First-principles data

With DFT (r2SCAN), we obtain for AlAsInP [Pmn21] (on the lattice of InGaPAs) a mean NN distance of 2.430 Å and an avg. NN distance at the Al site (4 neighbors) of 2.441 Å. Calculations on V2Pt3Zn [P4/mmm] (+1.6% biaxial strain in the (110) plane, other dimensions held) with WC yield a DOS within ~0.2 eV of EF of 0.637 states/eV per atom.